First-principles data

crystal	system	functional	remark	result
bare TiN(100)	one impact of a neutral 25 eV Kr atom, incident along the normal, aimed at a point 0.1 Å from the highest Ti atom, on a line that passes 0.10 Å from Ti 0.2 Å below the top and 0.10 Å from N 2.2 Å below the top, slab at 0 K, depths below the host's highest atom, negative above it	r2SCAN molecular dynamics	one trajectory, not a mean	depth of the projectile (at 1.3 fs) -4.20 Å; depth of the projectile (at 9.8 fs) -3.55 Å; depth of the projectile (at 18.4 fs) -2.90 Å; depth of the projectile (at 27 fs) -2.25 Å; depth of the projectile (at 36.1 fs) -1.61 Å; depth of the projectile (at 40.5 fs) -1.37 Å
dissociation of adsorbed HCOOH into adsorbed CHOH and O on Ir(211) with 1.6 preadsorbed Cp ligands per nm²	1.82 nm² cell	harmonic transition-state theory on optB88-vdW//rev-vdW-DF2	the same calculation in rev-vdW-DF2 missed its lab check on clean surfaces' barriers; any barrier to entering the layer is left out	log10 of the reaction probability per collision from the gas (300 °C, if the layer doesn't block it) -0.3
a-In–Ga–Zn–O with cation ratio In:Ga:Zn = 5:1:6	In atom (bonded to 4 O and 1 H; to 5 O without the defect; 2.17 Å from the defect) at an O vacancy holding two H (charge +2; as one H on metal and a hydroxyl; the missing O was bonded to 2 In and 1 Ga; nearest metals Ga at 1.8 Å, In at 2.3 Å, In at 2.4 Å, Zn at 3.4 Å and Zn at 3.7 Å)	DFT (r2SCAN)	such values missed their lab check, which had only other elements; a learned potential made the glass	quadrupole coupling C_Q of ¹¹⁵In -334 MHz; field-gradient asymmetry η 0.72
non-crystalline SiO2 bearing 4.1 fluorine atoms per nm²	etch step (*O)SiF3 + CH3F(g) → *OCH3 + SiF4(g) (CH3F breaking the last Si-O back bond; once the site has reacted with 2 HF), at the Si that starts bonded to F at 1.56, F at 1.57, F at 1.57 and O at 1.60 Å, whose 1.60 Å bond breaks, 1.45 nm² cell	transition-state theory on rev-vdW-DF2//r2SCAN+rVV10	r2SCAN+rVV10 missed its lab check on barriers; one patch of a glass that a learned potential made; one site of one small amorphous model; the surface is metastable, as it has a lower form	log10 of the rate of crossing the barrier in s⁻¹ (from the gas at 1 Torr, per free site, 25 °C) -39.8; log10 of the rate of crossing the barrier in s⁻¹ (from the gas at 1 Torr, per free site, 250 °C) -22.4; log10 of the rate of crossing the barrier in s⁻¹ (from the gas at 1 Torr, per free site, 600 °C) -12.9; log10 of the rate constant of crossing the barrier in s⁻¹ (from the adsorbed state, 25 °C) -35.3; log10 of the rate constant of crossing the barrier in s⁻¹ (from the adsorbed state, 250 °C) -15.9; log10 of the rate constant of crossing the barrier in s⁻¹ (from the adsorbed state, 600 °C) -5.4